Ag3AsSe4 [P-43m], -0.8% biaxial strain in the (111) plane by HISS (remark: doubtful) -> computed smallest direct gap 1.159 eV
tetragonal K$_{2}$TlVSe$_{4}$ [I-42m], at 1.5 GPa by r²SCAN+D3(BJ) -> computed smallest direct gap 1.454 eV
Ag2HgGeTeSSe2 [P1] by DFT-PBEsol (remark: doubtful: the gap is so narrow that the bands may be crossed or inverted) -> computed smallest direct gap 0.107 eV
Ca3Tl3SeS2Cl3 [Cm], +2% uniaxial strain along [100] by DD-r²SCANH -> computed smallest direct gap 4.254 eV
tetragonal AlBAs$_{2}$ [P-4m2], [001] axis strained uniaxially by +1.6% by DFT-r2SCAN -> computed smallest direct gap 1.041 eV
tetragonal TiSnO$_{4}$ [I-4m2], +4.5% biaxial strain in (001), no Poisson relaxation by DFT-PBEsol -> computed smallest direct gap 2.402 eV
In2Al3N5 [R3m], at 5 GPa by GW (G0W0@HSE06) -> computed smallest direct gap 2.583 eV
trigonal SrBeSbH [P3m1], [0001] axis strained uniaxially by -1.5% by DFT-HSE06 -> computed smallest direct gap 2.755 eV, energy relative to the unstrained cell 1.062 meV/atom, uniaxial stress, positive in tension -1.175 GPa
rhombohedral Al4TeSeS2 [#160], at 1 GPa by GW (G0W0@r²SCAN) -> computed smallest direct gap 2.543 eV
orthorhombic GaBP$_{2}$ [Pmc2$_{1}$] by DFT-HSE06 -> computed smallest direct gap 1.306 eV
Mg2PtO4 [Imma] by MVS -> computed smallest direct gap 1.995 eV
rhombohedral NaLaS$_{2}$ [R-3m] by DFT-HSE06 -> computed smallest direct gap 3.885 eV
tetragonal MgZn$_{2}$SSe$_{2}$ [I-4m2], (100) in-plane biaxial strain of +2% by BEEF-vdW -> computed smallest direct gap 1.604 eV
orthorhombic MgGeZn$_{2}$O$_{4}$ [Pmm2] by r²SCAN+rVV10 -> computed smallest direct gap 2.660 eV
orthorhombic Cu$_{2}$SnTe$_{3}$ [Imm2], +1.6% biaxial strain in (001), no Poisson relaxation by HSE12s (remark: doubtful) -> computed smallest direct gap 0.342 eV
monoclinic Na$_{2}$Al$_{2}$S$_{3}$Se [C2] by M06-SX -> computed smallest direct gap 4.672 eV